sodalite-type Al6Cd4O12Te, neutral Cd_i, 46-atom supercell; DD-r²SCANH; computed energy separation between the highest filled and lowest empty states 2.926 eV
Pt5Ni4 in I4/mmm, (110) surface, 11.3 Å film; PBEsol; magnetization M 0.50 Bohr magnetons per atom
monoclinic Ge4Se3Te in No. 11, 2D sheet, 1-layer; LDA (remark: doubtful: it relaxed to a cell whose proportions differ from the given one's by over 8%); CBM depth below vacuum 3.58 eV
monoclinic SnCd4S4Se in No. 8, neutral V_S (site 1 of 4), 30-atom supercell; r²SCAN (remark: doubtful: the average over energy may be far from the value at the Fermi level itself, and can even change the other way); density of states N(E) averaged over approximately EF ± 0.4 eV 0.058 states/eV per atom
monoclinic rubidium iron sulfide RbFeS2 (0 0 1) in No. 15, film 9.5 angstroms in thickness; MACE-MPA-0 (machine-learned potential); surface energy γ 0.52 J/m2
orthorhombic hafnium molybdenum nitride HfMoN2 (1 0 0) in No. 62, film 13.6 angstroms in thickness; HSE06; computed band gap 0.00 eV
IrCu, (110) film, about 8 Å thick ({110} on the underlying tetragonal axes), with Ru for the outermost Cu; PBEsol; workfunction 5.52 eV
hexagonal hafnium zirconium niobium nitride Hf2ZrNbN4 in No. 187, W_Zr, 1-in-4 replacement; r²SCAN+SOC; density of states N(E) averaged over approximately EF ± 0.4 eV 0.340 states/eV per atom
trigonal intermetallic Co2Ag in No. 164; r²SCAN; formation energy from the elements 0.23 eV per atom
rhombohedral vanadium niobium tantalum carbide V2NbTa2C5 in No. 160, neutral Nb_Ta (site 2 of 2), 40-atom supercell; HSE06; density of states N(E) averaged over approximately EF ± 0.4 eV 0.346 states/eV per atom
trigonal ZnBaS2O8 in No. 147; HSE06; computed largest eigenvalue gap in the neighborhood of the Fermi level 7.258 eV; computed energy separation between the highest filled and lowest empty states 7.258 eV
Cs2MoOBr5 in I4mm, S substituting for O, 1 in 4; HSE06; computed largest eigenvalue gap in the neighborhood of the Fermi level 2.201 eV; computed energy separation between the highest filled and lowest empty states 2.201 eV; net spin magnetic moment per cell 4 Bohr magnetons; maximum site-projected spin moment 0.814 Bohr magnetons
rhombohedral MgCs4AsP in No. 160; PET-OMAD-S+D3(BJ) (machine-learned potential); transverse sound velocity vt of the polycrystalline aggregate 1.277 km s⁻¹; elastic Debye temperature θD 122.1 K
orthorhombic W6Se3S in No. 38; rVV10 (remark: doubtful: the cell and its end members may not have kept one structure); enthalpy of mixing ΔH_mix from the I4/mmm end members W3S2 and W3Se2 15.82 meV per atom
KVCl6 in F-43m; PET-OMat-S (machine-learned potential); min. optical phonon freq. at Γ (imag. as negative) 32.71 cm-1
triclinic intermetallic Cu8GaAl2 in No. 2; HSE06; density of states N(E) averaged over approximately EF ± 0.4 eV 0.226 states/eV per atom
orthorhombic intermetallic NbRuCoAg in No. 47; r²SCAN; compression modulus 192 GPa
monoclinic cesium lead tin telluride Cs2PbSn2Te4 (0 1 0) in No. 12, film 8.8 angstroms in thickness; optPBE-vdW; VBM depth below vacuum 4.62 eV
tetragonal barium scandium oxide Ba2Sc2O5 in No. 123, Ti_Sc, 1-in-8 replacement; r²SCAN; computed largest eigenvalue gap in the neighborhood of the Fermi level 1.716 eV; computed energy separation between the highest filled and lowest empty states 0.000 eV
orthorhombic magnesium vanadium oxide MgVO3 in No. 63, Mo_Mg, 25% Mo-doped; HSE06 (remark: doubtful); computed largest eigenvalue gap in the neighborhood of the Fermi level 1.548 eV
Ti5Te4 in I4/m, (110) surface, 21.4 Å film; MACE-MPA-0 (machine-learned potential); surface energy γ 0.43 J/m2
orthorhombic hafnium nickel silicide HfNiSi3 (0 1 0) in No. 65, film 10.1 angstroms in thickness; PBEsol; computed band gap 0.00 eV
hexagonal intermetallic Pd2Ag7 in No. 189, neutral Pd_Ag (13-fold site), 27-atom supercell, Ag-rich conditions; r²SCAN; E_form -0.02 eV
tetragonal calcium ruthenium phosphide CaRu2P2 in No. 139, Sr_Ca, 1-in-5 replacement; r²SCAN+SOC; ΔE_sub 0.20 eV
tetragonal Mo3WGe5Si3 in No. 99, neutral Ge_Si (next to 1 Ge, 1 Mo, 4 Si and 4 W), 48-atom supercell; r²SCAN; avg. 1NN radial relaxation around the defect (+ outward, − inward) 0.026 angstrom; maximum atomic displacement in the host lattice 0.034 angstrom
hexagonal chromium tin oxide CrSnO2 in No. 194, Cu_Cr, 1-in-8 replacement; vdW-DF2 (remark: doubtful: it includes the strain energy of another functional's geometry); ΔE_sub 3.62 eV
CuGaTe2 in P3m1; r²SCAN; formation energy from the elements -0.28 eV per atom; vs measured: CuGaTe2 (I-42d): formation enthalpy = -168.2 kJ/mol
orthorhombic strontium platinum hydride SrPtH4 in No. 71, neutral V_H, 36-atom supercell; HSE06 (remark: doubtful); net spin magnetic moment per cell 1 Bohr magnetons
WSnS4 in Pmmn, sheet, 2 layers; vdW-DF3-opt1; workfunction 6.08 eV
GeO2 in I-4; HSE06; computed largest eigenvalue gap in the neighborhood of the Fermi level 5.772 eV; computed energy separation between the highest filled and lowest empty states 5.772 eV; vs measured: GeO2 (rutile, P42/mnm): optical gap = 5.35 eV (direct-allowed transition)
trigonal intermetallic Ru3Ir2Ni (11-20) in No. 156, film 8.1 angstroms in thickness; r²SCAN+rVV10 (remark: doubtful: it includes the strain energy of another functional's geometry); surface energy γ 3.68 J/m2
scheelite-type VErO4 (0 0 1), film 8.3 angstroms in thickness; PBEsol; magnetization M 0.50 Bohr magnetons per atom